Simulation summary

A Zn atom (bonded to 4 O; 3.13 Å from the defect) at an O vacancy holding one H (charge -1; as H on metal; the missing O was bonded to 1 In, 2 Ga and 1 Zn; nearest metals Ga at 2.0 Å, Zn at 2.0 Å, Ga at 2.2 Å, In at 2.4 Å and Zn at 3.3 Å) in amorphous InGaZnO$_{4}$ (a-InGaZnO$_{4}$) was studied in r2SCAN meta-GGA (remark: not checked against measurements; a learned potential made the glass; it may ionize in a larger cell; metals trap two of the electrons, and in HSE06 such forms are almost never as stable as charge +1; without the cell's charged background, about 0.2 eV higher per unit of positive charge; with the core hole its sign may differ), where its initial-state ΔBE(Zn 1s) vs. the Zn mean in the defect-free film equals 0.09 eV and its Zn 1s binding energy shift in the initial-state approximation, relative to the same atom without the defect equals 0.06 eV.